[PBEsol] SrTi₂GeO₆ in P4/mmm, on the lattice of SrTi2SnO6: avg. NN distance r_NN = 2.102 Å, ⟨d_NN⟩ (Ge site, 12-fold coordination) = 2.745 Å
[PBE] hexagonal barium metatitanate in P6₃/mmc, +4.5% shear strain between [0001] and [1-100]: avg. NN distance r_NN = 2.125 Å, smallest first-neighbour distance of barium = 2.749 Å, longest Ba bond length in the first coordination shell = 3.061 Å
[PBEsol] MnTiCl₆, 2D slab, +1.2% biaxial strain in its plane: avg. NN distance r_NN = 2.365 Å, z_max − z_min of the atomic positions = 2.722 Å, smallest first-neighbour distance of titanium = 2.349 Å, longest Ti bond length in the first coordination shell = 2.349 Å
[PBE] o-hafnium(IV) oxide in Pca2₁, +2% biaxial strain in the (001) plane, other dimensions held: avg. NN distance r_NN = 2.077 Å, smallest first-neighbour distance of hafnium = 2.056 Å, longest Hf bond length in the first coordination shell = 2.406 Å
[PBEsol] HfTi₂V₂N₅ in Immm, +1.5% shear strain between [100] and [001]: avg. NN distance r_NN = 2.064 Å, smallest first-neighbour distance of nitrogen = 2.037 Å, longest N bond length in the first coordination shell = 2.210 Å
[PBEsol] VWS₂Se₂, 2D slab, +4% uniaxial strain in its plane, at right angles to a shortest lattice vector, other dimensions held: avg. NN distance r_NN = 2.407 Å, z_max − z_min of the atomic positions = 3.094 Å, smallest first-neighbour distance of tungsten = 2.393 Å, longest W bond length in the first coordination shell = 2.543 Å
[PBE] La₂ScLuO₆ in Pm, on the lattice of La2YLuO6: avg. NN distance r_NN = 2.212 Å, ⟨d_NN⟩ (Sc site, 7-fold coordination) = 2.361 Å
[PBEsol] TiTaNb2Co4 in Amm2, on the lattice of TiTaNb2Ru4: avg. NN distance r_NN = 2.602 Å, mean first-shell distance at the Co site = 2.862 Å
[PBEsol] fluorite-type PtGa2 in Fm-3m, on the lattice of AuGa2: avg. NN distance r_NN = 2.634 Å, ⟨d_NN⟩ (Pt site, 8-fold coordination) = 2.634 Å
[r2SCAN] TiNbCu4 in Amm2, +1% biaxial strain in the (001) plane, other dimensions held: avg. NN distance r_NN = 2.585 Å, smallest first-neighbour distance of copper = 2.562 Å, longest Cu bond length in the first coordination shell = 2.930 Å
[PBEsol] rutile MgF2 in P42/mnm, on the lattice of CoF2: avg. NN distance r_NN = 1.999 Å, ⟨d_NN⟩ (Mg site, 6-fold coordination) = 2.022 Å
[LDA] tin(II) oxide, 2D slab, -0.5% biaxial strain in its plane: avg. NN distance r_NN = 2.120 Å, z_max − z_min of the atomic positions = 2.699 Å, smallest first-neighbour distance of oxygen = 2.120 Å, longest O bond length in the first coordination shell = 2.159 Å
[PBE] MnCoPtNi₅ in Pmmm, -1.5% biaxial strain in the (001) plane, other dimensions held: avg. NN distance r_NN = 2.494 Å, smallest first-neighbour distance of nickel = 2.483 Å, longest Ni bond length in the first coordination shell = 2.606 Å
[rev-vdW-DF2] MgZnSn2H6 in Amm2, on the lattice of MgCuSn2H6: avg. NN distance r_NN = 1.672 Å, ⟨d_NN⟩ (Zn site, 4-fold coordination) = 1.969 Å
[PBE] Pb₃SnSe₄ in P4/mmm, +2.4% uniaxial strain along [110], other dimensions held: avg. NN distance r_NN = 3.071 Å, smallest first-neighbour distance of tin = 3.052 Å, longest Sn bond length in the first coordination shell = 3.159 Å
[PBEsol] HfTiN₂ in P3m1, +1% uniaxial strain along [1-100], other dimensions held: avg. NN distance r_NN = 2.170 Å, smallest first-neighbour distance of nitrogen = 2.127 Å, longest N bond length in the first coordination shell = 2.246 Å